DFT (r2SCAN) run on TiNiSi2 (space group Pmn21), (100) surface, 3.8 Å film finished: E_vac − E_F = 4.58 eV
SevenNet-l3i5 (machine-learned potential) run on ordered Hf0.5Zr0.5O2 (space group P2_1/m) finished: volume per atom = 11.5 Å^3/atom
DFT-LDA run on chromium thiobromide (space group Pmmn), 2D form, layer number N = 1 finished: largest local spin magnetic moment μ_spin = 3.213 μ_B
DFT (r2SCAN) run on Si2GeO6 (space group C2), neutral O interstitial, 36-atom cell, from the pure elements (remark: doubtful: it includes the strain energy of another functional's geometry) finished: E_form = 1.91 eV
DFT (PBEsol) run on C2 Hf3 N1 (space group Immm) finished: average distance between C and its 6 nearest neighbours = 2.282 angstrom
DFT (r2SCAN) run on α-cristobalite-like carbon dioxide (001) surface (space group P4_12_12), 9.9 Å thick layer finished: E_surf = -0.51 J m⁻²
vdW-DF-cx run on trisodium orthovanadate (space group I-42m), substitutional molybdenum on the vanadium site, substitution level 1/4 (remark: doubtful: it includes the strain energy of another functional's geometry) finished: ΔE_sub = 3.16 eV
PBE+D3(BJ) run on cubic zinc monosulfide, substitutional indium on the zinc site, substitution level 1/16 finished: M_tot per cell = 0.926 μ_B, largest local spin magnetic moment μ_spin = 0.428 μ_B
DFT (PBEsol) run on tantalum disulphide, 2D form finished: DOS near E_F (about ±0.4 eV) = 0.444 states/eV per atom
DFT-LDA run on Bi1 Sb1 Te3 (space group C2/m), 2D form, layer number N = 1 finished: electron affinity (EA) = 4.58 eV
DFT (PBEsol) run on vacancy-ordered double perovskite cesium titanium(IV) chloride (111) surface, 11.8 Å thick layer finished: valence band maximum below the vacuum level = 6.62 eV
HSE06@PBE run on tetragonal BaO2 (space group I4/mmm), (001) surface, 13.7 Å film finished: calculated band gap E_g = 3.99 eV
DFT (PBE) run on lead metastannate (110) surface (space group Cmcm), 12.4 Å thick layer (remark: doubtful: it includes the strain energy of another functional's geometry) finished: E_surf = 0.74 J m⁻²
DFT (PBE) run on CaAgP (space group P-62m), (10-10) surface, 12.2 Å film (remark: doubtful) finished: E_vac − E_F = 2.57 eV
PET-MAD-S 1.6 (machine-learned potential) run on Ge1 Si5 Ta3 (space group C2) (remark: without LO-TO splitting) finished: highest-frequency Γ mode without LO–TO splitting = 391 cm-1
DFT (PBEsol) run on rock-salt tin monophosphide (space group Fm-3m), neutral oxygen interstitial defect, 32-atom simulation cell finished: largest atomic shift in the host crystal = 0.670 angstrom